{"compound": "RbCrSe2", "space_group": "P-3m1", "system": "(11-20) surface, 3.8 Å film", "method": "SevenNet-0 (machine-learned potential)", "surface energy γ [J m-2]": 0.17}
{"compound": "Hf5Sn3", "space_group": "P63/mcm", "system": "niobium dopant on a hafnium site (8-fold site), 1 of 20 replaced", "method": "DFT-r2SCAN", "density of states within about 0.4 eV of the Fermi energy [states/eV per atom]": 0.553}